CuAu-ordered Ga2PAs
functional: DFT-LDA
Debye temperature (elastic): 387.5 K

Al1 Ga1 Sb2 (space group R3m, #160)
functional: GW (G0W0 from PBEsol)
theoretical lowest direct bandgap: 0.485 eV

Co2 Fe1 Ni1 (space group Pmmm, #47)
functional: GGA-PBEsol
theoretical band gap: 0.00 eV

Fe1 Li2 O2 (space group P-3m1, #164)
functional: vdW-DF
DOS within ~0.2 eV of E_F: 0.382 states/eV per atom
electron spin polarization in an energy window around E_F: -100 %
largest single-site spin moment (m_max): 3.594 μ_B

O2 Si1 (space group C2/c, #15), (010) biaxial strain, ε = +0.8%
functional: GGA-PBE
remark: doubtful
hole effective mass (harmonic mean over directions): 2.497 m_0

Bi2 Ge1 S2 Te2 (space group Cm, #8)
functional: GGA-PBEsol
volume: 29.5 A^3/atom

Hf1 O2 (space group I4_1/amd, #141), in the unit cell of TiO2
functional: GGA-PBEsol
lowest zone-center optical phonon frequency (negative if imaginary): -177.3 1/cm
mean high-frequency relative permittivity: 4.275
experiment: unstrained Hf1 O2 (phase not stated): electronic permittivity 4 (from refractive index squared)

Ba1 O6 Ru2 Sr1 (space group P4/mmm, #123), +2% uniaxial deformation along [110]
functional: GGA-PBE
volume: 13.0 A^3/atom